PBEsol run on beta-Ga₂O₃ [C2/m, no. 12], antimony diffusing interstitially, path: the lowest for long-range travel along one line, charge +3 (remark: a rival form or path lies close; not checked against measurements) finished: migration volume ΔVm = ∂Em/∂P = 9.0 Å3, slope of migration energy vs. tensile biaxial strain in the (001) plane = -260 meV/%, dE_m/dε (uniaxial stress ∥ [100], tensile ε > 0) = -129 meV/%
r²SCAN run on wurtzite AlN [P6₃mc, no. 186], silicon diffusing interstitially, path: the lowest for long-range travel within one plane, charge 0 (remark: a rival form or path lies close; not checked against measurements) finished: migration volume ΔVm = ∂Em/∂P = -1.7 Å3, slope of migration energy vs. tensile biaxial strain in the (001) plane = 100 meV/%, lower limit over orientations of the slope of hopping barrier versus tensile strain, uniaxial loading along [100] = -51 meV/%, maximum strain derivative of the migration barrier over orientations, uniaxial stress along [100] (tensile strain positive) = 145 meV/%
r²SCAN run on MgO [Fm3̄m, no. 225], oxygen-vacancy-assisted migration of oxygen-site chlorine, path: the lowest for long-range travel, charge +1 (remark: a rival form or path lies close; a doubtful electronic state; not checked against measurements) finished: migration volume ΔVm = ∂Em/∂P = 10.8 Å3, rate of change of the diffusion barrier with equibiaxial tensile strain in the (001) plane, lowest value over orientations = -233 meV/%, strain derivative of the migration barrier for biaxial strain in the (001) plane (tensile positive), maximum over orientations = -118 meV/%, lower limit over orientations of the slope of hopping barrier versus tensile strain, uniaxial loading along [110] = -162 meV/%, maximum strain derivative of the migration barrier over orientations, uniaxial stress along [110] (tensile strain positive) = -41 meV/%
HSE06 run on wurtzite GaN [P6₃mc, no. 186], gallium-vacancy-assisted migration of gallium-site hafnium, path: the lowest for long-range travel within one plane, charge -2 (remark: a rival form or path lies close; not checked against measurements) finished: migration volume ΔVm = ∂Em/∂P = 0.9 Å3, slope of migration energy vs. tensile biaxial strain in the (001) plane = 99 meV/%, lower limit over orientations of the slope of hopping barrier versus tensile strain, uniaxial loading along [100] = -26 meV/%, maximum strain derivative of the migration barrier over orientations, uniaxial stress along [100] (tensile strain positive) = 153 meV/%
PBEsol run on CuAu-I ordered In₀.₅Ga₀.₅As [P4̄m2, no. 115], sodium diffusing interstitially, an ordered alloy, path: the lowest for long-range travel within one plane, charge +1 (remark: a rival form or path lies close; not checked against measurements) finished: migration volume ΔVm = ∂Em/∂P = 3.2 Å3, slope of migration energy vs. tensile biaxial strain in the (001) plane = -8 meV/%, minimum strain derivative of the migration barrier over orientations, for tensile strain under uniaxial stress along [100] of the tetragonal cell = -31 meV/%, upper limit over orientations of the change in hopping barrier per unit tensile strain, uniaxially stressed along [100] of the tetragonal cell = 24 meV/%
r²SCAN run on 4H-SiC, carbon-vacancy-assisted migration of carbon-site nitrogen, path: the lowest for long-range travel within one plane, charge +2 (remark: a rival form or path lies close; the pair may not be bound; not checked against measurements) finished: migration volume ΔVm = ∂Em/∂P = 3.8 Å3
PBEsol run on bcc Mo, molybdenum-vacancy-assisted migration of molybdenum-site platinum, path: the lowest for long-range travel (remark: a rival form or path lies close; this method missed its lab check) finished: migration volume ΔVm = ∂Em/∂P = 0.3 Å3, rate of change of the diffusion barrier with equibiaxial tensile strain in the (110) plane, lowest value over orientations = -84 meV/%, strain derivative of the migration barrier for biaxial strain in the (110) plane (tensile positive), maximum over orientations = 35 meV/%, lower limit over orientations of the slope of hopping barrier versus tensile strain, uniaxial loading along [100] = -52 meV/%, maximum strain derivative of the migration barrier over orientations, uniaxial stress along [100] (tensile strain positive) = 22 meV/%
HSE06 run on monoclinic ZrO₂, ruthenium diffusing interstitially, path: the lowest for long-range travel along one line, charge +4 (remark: a rival form or path lies close; not checked against measurements) finished: migration volume ΔVm = ∂Em/∂P = 6.0 Å3
r²SCAN run on m-HfO₂, tin diffusing interstitially, path: the lowest for long-range travel within one plane, charge +4 (remark: a rival form or path lies close; not checked against measurements) finished: migration volume ΔVm = ∂Em/∂P = 8.9 Å3, slope of migration energy vs. tensile biaxial strain in the (001) plane = -113 meV/%, dE_m/dε (uniaxial stress ∥ [100], tensile ε > 0) = -94 meV/%
RPBE run on α-Ta, tantalum-vacancy-assisted migration of tantalum-site aluminum, path: the lowest for long-range travel (remark: a rival form or path lies close; the same calculation in PBEsol missed its lab check) finished: migration volume ΔVm = ∂Em/∂P = 0.6 Å3, rate of change of the diffusion barrier with equibiaxial tensile strain in the (110) plane, lowest value over orientations = -42 meV/%, strain derivative of the migration barrier for biaxial strain in the (110) plane (tensile positive), maximum over orientations = 30 meV/%, lower limit over orientations of the slope of hopping barrier versus tensile strain, uniaxial loading along [100] = -2 meV/%, maximum strain derivative of the migration barrier over orientations, uniaxial stress along [100] (tensile strain positive) = -1 meV/%
r²SCAN run on rutile GeO₂ [P4₂/mnm, no. 136], ruthenium diffusing interstitially, path: the lowest for long-range travel along one line, charge +2 (remark: a rival form or path lies close; not checked against measurements) finished: migration volume ΔVm = ∂Em/∂P = 4.8 Å3, slope of migration energy vs. tensile biaxial strain in the (001) plane = 3 meV/%, lower limit over orientations of the slope of hopping barrier versus tensile strain, uniaxial loading along [100] = -58 meV/%, maximum strain derivative of the migration barrier over orientations, uniaxial stress along [100] (tensile strain positive) = 60 meV/%
PBEsol run on δ-TiN, nitrogen-vacancy-assisted migration of nitrogen-site fluorine, path: the lowest for long-range travel (remark: a rival form or path lies close; not checked against measurements) finished: migration volume ΔVm = ∂Em/∂P = 5.2 Å3, rate of change of the diffusion barrier with equibiaxial tensile strain in the (001) plane, lowest value over orientations = -193 meV/%, strain derivative of the migration barrier for biaxial strain in the (001) plane (tensile positive), maximum over orientations = -104 meV/%, lower limit over orientations of the slope of hopping barrier versus tensile strain, uniaxial loading along [100] = -109 meV/%, maximum strain derivative of the migration barrier over orientations, uniaxial stress along [100] (tensile strain positive) = -35 meV/%
r²SCAN run on Rh [Fm3̄m, no. 225], rhodium-vacancy-assisted migration of rhodium-site palladium, path: the lowest for long-range travel (remark: a rival form or path lies close; the same calculation in PBEsol missed its lab check) finished: migration volume ΔVm = ∂Em/∂P = 3.0 Å3, rate of change of the diffusion barrier with equibiaxial tensile strain in the (111) plane, lowest value over orientations = -93 meV/%, strain derivative of the migration barrier for biaxial strain in the (111) plane (tensile positive), maximum over orientations = -61 meV/%, lower limit over orientations of the slope of hopping barrier versus tensile strain, uniaxial loading along [100] = -130 meV/%, maximum strain derivative of the migration barrier over orientations, uniaxial stress along [100] (tensile strain positive) = 39 meV/%
r²SCAN run on hcp Ru [P63/mmc], V migration by the vacancy mechanism, path: the lowest for long-range travel, on Ru's site, paired with a vacancy of Ru (remark: a rival form or path lies close; the same calculation in PBEsol missed its lab check) finished: migration volume ΔVm = ∂Em/∂P = 2.1 Å3, slope of migration energy vs. tensile biaxial strain in the (001) plane = -69 meV/%, lower limit over orientations of the slope of hopping barrier versus tensile strain, uniaxial loading along [100] = -59 meV/%, maximum strain derivative of the migration barrier over orientations, uniaxial stress along [100] (tensile strain positive) = 19 meV/%
PBEsol run on theta-Al2O3 [C2/m], W migration by the interstitial mechanism, path: the lowest for long-range travel along one line, charge +2 (remark: a rival form or path lies close; not checked against measurements) finished: migration volume ΔVm = ∂Em/∂P = -1.4 Å3
HSE06 run on wurtzite ZnO [P6₃mc, no. 186], sodium diffusing interstitially, path: the lowest for long-range travel within one plane, charge +1 (remark: a rival form or path lies close; not checked against measurements) finished: migration volume ΔVm = ∂Em/∂P = 5.5 Å3, slope of migration energy vs. tensile biaxial strain in the (001) plane = 76 meV/%, lower limit over orientations of the slope of hopping barrier versus tensile strain, uniaxial loading along [100] = 21 meV/%, maximum strain derivative of the migration barrier over orientations, uniaxial stress along [100] (tensile strain positive) = 22 meV/%